crystal & symmetry & case & method & result \\
\hline
ordered FrBr$_{0.8}$I$_{0.2}$ & Immm & - & HSE06 & lattice constant a 5.359 Å; lattice parameter b 7.618 Å; unit cell dimension c 26.86 Å; ρ$_{calc}$ 4.731 g cm⁻³; average nearest-neighbor distance ⟨d$_{NN}$⟩ 3.753 Å; min. internuclear distance 3.727 Å \\
GaPd$_2$Mn & P4/mmm & Zn atom occupying a Pd lattice site (Zn$_{\mathrm{Pd}}$), on 1 of 16 sublattice sites & PBEsol & lattice constant a 3.954 Å; unit cell dimension c 3.622 Å; mean dopant–neighbour distance over the 12 closest atoms 2.711 Å; volumetric strain based on volume per atom -0.370 % \\
PdGeBi & C2/m & - & r²SCAN & lattice constant a 8.784 Å; lattice parameter b 4.004 Å; unit cell dimension c 7.699 Å; ρ$_{calc}$ 9.594 g cm⁻³; average nearest-neighbor distance ⟨d$_{NN}$⟩ 2.625 Å; angle β between the conventional lattice vectors a and c 97.20 ° \\
Mo$_3$Ta$_4$ & C2/m & - & r²SCAN & lattice constant a 10.33 Å; lattice parameter b 3.222 Å; unit cell dimension c 7.180 Å; ρ$_{calc}$ 14.19 g cm⁻³; average nearest-neighbor distance ⟨d$_{NN}$⟩ 2.752 Å; angle β between the conventional lattice vectors a and c 97.81 ° \\
YB$_4$ & P4/mbm & vanadium atom occupying an Y lattice site, on 1 of 8 sublattice sites & PBEsol & lattice constant a 7.038 Å; unit cell dimension c 3.976 Å; volumetric strain based on volume per atom -1.067 % \\
Cu$_4$Au$_5$Mg & P4/mmm & - & r²SCAN & lattice constant a 3.203 Å; unit cell dimension c 14.69 Å \\
Zn$_3$Ta & P4/mmm & - & r²SCAN & lattice constant a 2.862 Å; unit cell dimension c 7.207 Å \\
V$_2$Zr$_4$C$_3$N$_3$ & P3m1 & Mn atom occupying a vanadium lattice site (Mn$_{\mathrm{V}}$) (next to 3 C and 3 N), on 1 of 6 sublattice sites & PBEsol & lattice constant a 3.188 Å; unit cell dimension c 15.14 Å; mean dopant–neighbour distance over the 6 closest atoms 2.211 Å; volumetric strain based on volume per atom 0.197 % \\
BeLi$_2$Ge & F$\bar{4}$3m & - & HSE06 & lattice constant a 5.792 Å; ρ$_{calc}$ 3.264 g cm⁻³; average nearest-neighbor distance ⟨d$_{NN}$⟩ 2.508 Å; average nearest-neighbor distance around Ge (CN = 8) 2.508 Å \\
ZnLaSi & I4$_1$md & - & r²SCAN & lattice constant a 4.289 Å; unit cell dimension c 14.67 Å; ρ$_{calc}$ 5.719 g cm⁻³; average nearest-neighbor distance ⟨d$_{NN}$⟩ 2.710 Å; min. internuclear distance 2.439 Å \\
SnZnTi$_2$ & P4/mmm & Sb atom occupying a Sn lattice site (Sb$_{\mathrm{Sn}}$), on 1 of 8 sublattice sites & r²SCAN & lattice constant a 4.054 Å; unit cell dimension c 4.147 Å; mean dopant–neighbour distance over the 12 closest atoms 2.896 Å; volumetric strain based on volume per atom 0.000 % \\
ordered Ta$_{0.8}$Nb$_{0.2}$Ir & P4/mmm & - & r²SCAN & lattice constant a 2.868 Å; unit cell dimension c 19.26 Å \\
Pb$_6$SSe$_3$Te$_2$ & Pmm2 & Bi atom occupying a Pb lattice site (Bi$_{\mathrm{Pb}}$) (site 1 of 6), on 1 of 24 sublattice sites & r²SCAN & lattice constant a 4.415 Å; lattice parameter b 6.298 Å; unit cell dimension c 13.27 Å; mean dopant–neighbour distance over the 6 closest atoms 3.034 Å; volumetric strain based on volume per atom -0.466 % \\
Ga$_3$Sr$_2$ & Fdd2 & - & r²SCAN & lattice constant a 10.57 Å; lattice parameter b 15.66 Å; unit cell dimension c 6.337 Å; ρ$_{calc}$ 4.865 g cm⁻³; average nearest-neighbor distance ⟨d$_{NN}$⟩ 2.901 Å; min. internuclear distance 2.677 Å \\
PbIr$_2$Y$_5$ & Fmmm & Ti atom occupying an Y lattice site (Ti$_{\mathrm{Y}}$) (3-fold site), on 1 of 20 sublattice sites & PBEsol & lattice constant a 10.85 Å; lattice parameter b 10.87 Å; unit cell dimension c 13.37 Å; mean dopant–neighbour distance over the 3 closest atoms 2.559 Å; volumetric strain based on volume per atom -1.256 % \\
ordered Sn$_{0.5}$Ge$_{0.5}$O & P4/nmm & - & r2SCAN+rVV10 & lattice constant a 3.677 Å; unit cell dimension c 9.100 Å \\